According to HSE06, the Znᵢ defect in LiNbO3-type lithium tantalate (remark: the guest may have taken a host atom's site; this charge state isn't settled) has a distance from the Zn atom to its nearest neighbour, O (charge +2) of 1.99 Å.